Computed values

HSE06 ΔSCF on r²SCAN geometries gives an O atom (neighbours Ga at 1.98 Å (which has 4 O), In at 2.18 Å (5 O), In at 2.27 Å (4 O), In at 2.53 Å (6 O); 2.58 Å from the defect) at an O vacancy holding one H (charge +1; as H on metal; the missing O was bonded to 1 In and 2 Ga; nearest metals Ga at 2.1 Å, In at 2.3 Å, Ga at 2.7 Å, Ga at 3.3 Å and In at 3.5 Å) in indium gallium oxide (amorphous, 3 In per 1 Ga) (remark: not checked against measurements; a learned potential made the glass; without the cell's charged background, about 0.2 eV higher per unit of positive charge) a core-level O 1s binding-energy shift (relative to its element's mean in the defect-free film) of -0.21 eV.
ωB97M-V/C-PCM//B3LYP-D4 predicts that the aqueous cleavage of the Si-Si bond of SiF-Si under the dimer of a nine-atom cage cut from Si(100) and capped with H (a cluster model of silicon) by OH⁻ (3 further explicit waters, etchant at 1 mol/L, associative path) (remark: this method missed its lab check; the change with temperature is unreliable) has a log10 of the Eyring rate per bond in s⁻¹ (80 °C, 1 mol/L of etchant) of 5.2.
PBEsol + Boltzmann transport predicts that Mg₂Ni₃Si Laves phase (remark: the same calculation in r2SCAN missed its lab check) has a phonon-limited resistivity at 673 K (along a) of 55.7 μΩ cm, a phonon-limited resistivity at 673 K (along c) of 16.2 μΩ cm and a phonon-limited resistivity at 673 K (averaged over directions) of 30.8 μΩ cm.
r²SCAN+rVV10//rev-vdW-DF2 predicts that the decomposition of surface-bound CH₂CHCHCH₂O to surface-bound CH₂CHCHCHO and hydrogen adatom on Rh(211) (remark: not checked against measurements; the slab's lower magnetic state isn't used) has a reaction energy (each species adsorbed separately) of -0.85 eV.
r2SCAN gives a Ga atom (bonded to 5 O at 1.86 to 2.09 Å) in amorphous In-Ga-Zn-O (In:Ga:Zn = 5:1:3) (defect-free, quenched sample 3) (remark: such values missed their lab check; a learned potential made the glass) a quadrupole coupling C_Q of ⁷¹Ga of -24.8 MHz and a field-gradient asymmetry η of 0.31.
HSE06 gives C on O's site next to C on O's site in monoclinic HfO2 (P21/c) (charge +1, spin 1/2, on the O site with 3 Hf at a mean 2.08 Å and the O site with 3 Hf at a mean 2.08 Å, about C1 symmetry, nucleus: O with 4 Hf at 2.15 to 2.26 Å, 2.98 Å from the atom with the most spin) a net p spin on the atom (in its PAW sphere) of 0.013 electrons.
r2SCAN gives an O atom (bonded to 3 Ga at 1.86 Å) in amorphous In-Ga-Zn oxide (In:Ga:Zn = 1:3:2) (defect-free, quenched sample 1) (remark: such values missed their lab check; a learned potential made the glass) a quadrupole coupling C_Q of ¹⁷O of 5.87 MHz and a field-gradient asymmetry η of 0.09.
HSE06-D3(BJ)//r²SCAN+rVV10 predicts that the ligand transfer F* + SiCl3(CH3) → Cl* + SiFCl2(CH3), which hands Cl to a top Si atom (originally bonded to 3 O and 1 F) on α-cristobalite SiO₂(101) with an F coverage of 4.9 nm⁻² (1.63 nm² cell) (remark: not checked against measurements) has an adsorption energy before reaction (negative if bound) of -0.44 eV, a reaction energy (from the separated reactants to the separated products) of 0.00 eV, a reaction energy (from the separated reactants to the adsorbed products, before desorption) of -0.33 eV and a desorption energy of the gaseous product of 0.33 eV.
ωB97X-D3(BJ) predicts that the transition state of the gas-phase protolysis TiCpCl3 + CH3OH → Ti(CH3O)CpCl2 + HCl (singlet path) has a H-Cl distance (forming bond) of 1.61 Å and a H-Cl Mayer bond order (forming bond) of 0.48.
r2SCAN gives Cl substituting for Mo at the coincidence interface of tetragonal MoSi2(110) with Ti(0001) (one solute atom per 0.71 nm², matched at 4:9 surface cells, rotated by 0.1°, Ti strained by 2.8% and 2.5%) (remark: not checked against measurements; an idealized interface, with no sites tried inside the Ti; the conductor would break within itself first) a free-surface segregation energy from a substitutional site in bulk MoSi2 (negative if bound) (solute on the MoSi2 fracture surface) of -6.86 eV.
r2SCAN gives (111) cleavage through a layer of substitutional Bi on Al sites in cubic Al (Fm3̄m) (3.63 Bi per nm² or 1 per 4 primitive cells of the plane, neutral cell, cut between atomic planes 2.30 Å apart) (remark: this method missed its lab check; the guests' form in the crystal is probably only metastable) a change in the relaxed work of separation per Bi atom (its segregation energy from the crystal to the new surface, negative if it embrittles) of -2.40 eV and a relative change in the relaxed work of separation (from the pure crystal's) of -73.7 %.
r2SCAN gives an O atom (neighbours Ga at 1.87 Å (which has 4 O), Ga at 1.91 Å (3 O), In at 2.12 Å (5 O); 3.0 Å from the defect) at an O vacancy (charge 0; the missing O was bonded to 1 In, 1 Ga and 1 Zn; nearest metals Ga at 1.5 Å, Zn at 1.7 Å, In at 2.1 Å, Ga at 2.8 Å and Ga at 3.3 Å) in amorphous InGaZnO₄ with a low mass density of 5.53 g cm⁻³ (remark: not checked against measurements; a learned potential made the glass; with the core hole its sign may differ) an initial-state O 1s binding-energy shift (relative to its element's mean in the defect-free film) of 0.56 eV and an initial-state O 1s binding-energy shift (relative to the same atom without the defect) of -0.29 eV.
RPBE//rev-vdW-DF2 gives the dissociation of adsorbed RuH₂(PF₃)₄ to adsorbed RuH₂(PF₃)₃ and PF₃ on the Ru(0001) surface with CO preadsorbed at a coverage of 5.7 nm⁻² (1.59 nm² cell) (remark: it may split as it lands; further bonds break past the saddle; the reactant is unbound in this method, so this means little; the top lies below the separated reactants or products) an activation barrier from the adsorbed reactant of -0.02 eV.
PBE0-D3(BJ)//ωB97X-D3(BJ) gives the electron-capture-induced dissociation of vapor-phase W(PH₃) into PH₃ and W⁻ (remark: not checked against measurements; includes a large, rough spin-orbit shift; a ground state's spin is unsure; the neutral has a lower form) a thermochemical threshold energy at 0 K of -0.08 eV.
r2SCAN predicts that (110) cleavage of cubic CoSi₂ (Fm3̄m) (fluorite-type structure) (remark: this method missed its lab check; leaves out plastic flow and lattice trapping) has a Griffith mode-I fracture toughness (lowest over the crack front's directions) of 0.92 MPa m^0.5 and a Griffith mode-I fracture toughness (highest over the crack front's directions) of 0.99 MPa m^0.5.
r²SCAN on HSE06 geometries gives a vacancy of O next to a vacancy of Sn in rutile SnO2 (P42/mnm) (charge -1, spin 1/2, about C1 symmetry, nucleus: Sn with 6 O at 1.97 to 2.10 Å, 5.04 Å from the atom with the most spin) a net spin on the atom (in its Voronoi cell) of 0.000 electrons.
B2GP-PLYP-D3(BJ)//ωB97X-D3(BJ) predicts that the gas-phase dissociative ionization e⁻ + PGMEA → CH3OCH2CHCH3⁺ (rearranged) + OAc + 2 e⁻ (parent molecule: 1-methoxy-2-propyl acetate) (remark: this method's mean absolute error is over its lab check's limit) has a thermochemical threshold energy at 0 K of 9.66 eV.
HSE06 gives an N vacancy near the pseudomorphic Al₀.₅Ga₀.₅N/GaN(0001) interface (1.0 Å into the Al0.5Ga0.5N from interface 1, the Ga face, (0001), of GaN against Al0.5Ga0.5N, at a site bonded to 1 Al + 3 Ga) (remark: one site in one model) a net spin moment (charge state -1) of 0.00 μB and a shortest distance across the vacancy, Ga-Ga (charge state -1) of 2.68 Å.
optB88-vdW//rev-vdW-DF2 predicts that Si₃H₈* dissociation into SiH₃SiHSiH₃* and H* on Si-terminated C54 TiSi₂(111) with 8.8 Si adatoms per nm² (1.36 nm² cell) (remark: not checked against measurements) has a reaction energy (each species adsorbed separately) of -0.62 eV.
rev-vdW-DF2 gives dissociation of adsorbed cyclo[C(CHCH₂)CHCHCHCHCH] into cyclo[C(CHCH)CHCHCHCHCH]* and H* on Mo(321) (remark: not checked against measurements) a reaction energy (each species adsorbed separately) of -0.24 eV.
LDA predicts that wurtzite AlN with 33.3% La on the cation sublattice ((0001) film at -2% biaxial strain, one quasi-random Al32La16N48 cell) (remark: the same calculation in r2SCAN+rVV10 missed its lab check) has an optical permittivity perpendicular to c of 6.71 and an optical permittivity along c of 6.71.
r²SCAN-D4//ωB97X-D3(BJ) gives the gas-phase dissociative electron attachment e⁻ + SnMe2(vinyl) → SnMe(vinyl)⁻ + CH3 (remark: not checked against measurements) a thermochemical threshold energy at 0 K of 0.48 eV.
r2SCAN gives (Zn, Hf)-codoped w-GaN with Zn on 4.17% and Hf on 4.17% of cation sites (stress-free, one quasi-random Ga44Zn2Hf2N48 cell, uniform polarization reversal through the layered hexagonal structure) (remark: not checked against measurements) a switching barrier of 435.3 meV per formula unit, an energy of the reversed state relative to the start, with the dopants left in place of 1.2 meV per formula unit and a spontaneous polarization (half the charge switched along c) of 131.1 μC/cm².
binary-encounter-Bethe (BEB) theory on Hartree-Fock orbitals with an ωB97M-V threshold predicts that gaseous WOCl4(AsH3) (name: (arsine)tetrachlorooxotungsten) (remark: not checked against measurements; Hartree-Fock's electronic state may differ from DFT's) has a total electron-impact ionization cross section at 100 eV of 20.5 Å², a total electron-impact ionization cross section at 200 eV of 16.2 Å², a total electron-impact ionization cross section at 500 eV of 9.42 Å² and a total electron-impact ionization cross section at 1000 eV of 5.69 Å².